Compound & Space group & System & Theory & Remark & ΔEf [eV] \\
\hline
BaCaCu₂Si₂ & P3̄m1 & neutral vacant Ca site, 24-atom supercell, elemental reference states & optB86b-vdW & doubtful: it includes the strain energy of another functional's geometry & 3.92 \\
Ba₂WInO₆ & Fm3̄m & neutral vacant O site, 30-atom supercell, elemental reference states & GGA-PBEsol & - & 4.27 \\
VPt₃Se₈ & P2/m & neutral Pt-on-Se antisite defect (site 1 of 4), 24-atom supercell, elemental reference states & rVV10 & - & 1.14 \\
PbSn₂S₂Se & P2₁ & neutral Se-on-S antisite defect, 24-atom supercell, elemental reference states & SevenNet-l3i5 (machine-learned potential) & - & -0.03 \\
YSc3Cu4 & P4/mmm & neutral Sc vacancy (site 3 of 3), 32-atom cell, from the pure elements & LDA & doubtful: it includes the strain energy of another functional's geometry & 3.20 \\
Mg₅Rh₂Pt & Pbam & neutral Rh-on-Pt antisite defect, 32-atom supercell, elemental reference states & GGA-PBEsol & - & 0.76 \\
MgSnIn₄Se₈ & R3m & neutral vacant Se site (next to 3 In and 1 Sn), 28-atom supercell, elemental reference states & r2SCAN+SOC & doubtful: it includes the strain energy of another functional's geometry & 1.02 \\
Ga₃AlN₂P₂ & Amm2 & neutral Al-on-Ga antisite defect (site 2 of 2), 32-atom supercell, elemental reference states & r²SCAN & - & -1.10 \\